First-principles data

r2SCAN predicts that a dilute Fe impurity in tetragonal Ti2CN (P4/mmm) has a Fe solution enthalpy of 1.90 eV, an E_sol(Fe) at the solubility limit of 1.90 eV and a relaxation volume of the Fe solute of 0.0 Å³.
PBEsol gives a dilute Fe impurity in tetragonal ScHf4N4 (I4/m) a Fe solution enthalpy of 2.43 eV, an E_sol(Fe) at the solubility limit of 2.94 eV and a relaxation volume of the Fe solute of -4.3 Å³.
PBEsol predicts that a dilute Fe impurity in tetragonal Zr3Si2 (P4/mbm) has a Fe solution enthalpy of 0.76 eV, an E_sol(Fe) at the solubility limit of 1.08 eV and a relaxation volume of the Fe solute of -0.1 Å³.
r2SCAN gives a dilute Fe impurity in tetragonal Nb5Si3 (I4/mcm) a Fe solution enthalpy of 0.24 eV, an E_sol(Fe) at the solubility limit of 0.44 eV and a relaxation volume of the Fe solute of -5.8 Å³.
PBEsol gives a dilute Fe impurity in tetragonal Hf4TaN4 (I4/m) a Fe solution enthalpy of 1.97 eV, an E_sol(Fe) at the solubility limit of 2.42 eV and a relaxation volume of the Fe solute of -2.7 Å³.
r2SCAN gives a dilute Fe impurity in tetragonal Cr3Si4 (I4/mmm) a Fe solution enthalpy of 0.17 eV, an E_sol(Fe) at the solubility limit of 0.40 eV and a relaxation volume of the Fe solute of 0.6 Å³.
PBEsol predicts that a dilute Fe impurity in cubic TiW3 (Fm-3m) has a Fe solution enthalpy of -0.13 eV, an E_sol(Fe) at the solubility limit of 0.78 eV and a relaxation volume of the Fe solute of -4.9 Å³.
r2SCAN gives a dilute Fe solute in Ti2TaC2 (C2/c) a Fe solution enthalpy of 1.80 eV, an E_sol(Fe) at the solubility limit of 1.98 eV and a relaxation volume of the Fe solute of -4.3 Å³.